r2SCAN, from the optical spectrum run on MgZn2-type Mg2Ba finished: plasma energy of the free electrons = 2.92 eV
r2SCAN, from the optical spectrum run on Pd3Sr3GeP2 (P-62m, #189), wavelength: 633, thickness: 10 finished: plasma energy of the free electrons = 4.07 eV
PBEsol, from the optical spectrum run on CuPtBa2P2 (Pmm2, #25), wavelength: 633, thickness: 10 finished: plasma energy of the free electrons = 3.13 eV
r2SCAN, from the optical spectrum run on Ta3KS6 (P-62m, #189) finished: plasma energy of the free electrons = 2.53 eV
PBEsol, from the optical spectrum run on purple gold (AuAl2), wavelength: 633, thickness: 10 finished: plasma energy of the free electrons = 7.63 eV
PBEsol, from the optical spectrum run on HgTaS2 (P63/mmc), wavelength: 633, thickness: 200 finished: plasma energy of the free electrons = 4.07 eV
r2SCAN, from the optical spectrum run on Zn2Cd5Sr (Immm, #71) finished: plasma energy of the free electrons = 5.86 eV
r2SCAN, from the optical spectrum run on Ca2NiCd (Cmcm) finished: plasma energy of the free electrons = 3.56 eV
r2SCAN, from the optical spectrum run on SnIn6Ca (Fm-3m, #225) finished: plasma energy of the free electrons = 6.68 eV
r2SCAN+rVV10, from the optical spectrum run on BiHgLi6 (P4/mmm, #123) finished: plasma energy of the free electrons = 4.67 eV
r2SCAN, from the optical spectrum run on Sr2Pb3 (P4/mbm) finished: plasma energy of the free electrons = 3.90 eV
r2SCAN, from the optical spectrum run on Al2Cu2Ca (I4/mmm, #139) finished: plasma energy of the free electrons = 6.64 eV
r2SCAN, from the optical spectrum run on MoNbTl4S4 (Pm, #6), wavelength: 633, thickness: 10 finished: plasma energy of the free electrons = 5.34 eV
r2SCAN+rVV10, from the optical spectrum run on Hg4BClF3 (Pm) finished: plasma energy of the free electrons = 4.71 eV
r2SCAN+rVV10, from the optical spectrum run on ThBaAsTe (R3m, #160) finished: plasma energy of the free electrons = 3.14 eV
r2SCAN+rVV10, from the optical spectrum run on CsCl-type CaTl (Pm-3m), wavelength: 633, thickness: 10 finished: plasma energy of the free electrons = 6.73 eV